Computed values

- amorphous In69Zn17Ga14 oxide: r2SCAN (remark: a learned potential made the glass) static dielectric constant 14.6
- amorphous Si75Sr15Al10 oxynitride with 49% N: r2SCAN with HSE06's shift (remark: a learned potential made the glass) calculated Tauc gap 5.11 eV, refractive index at 633 nm 1.774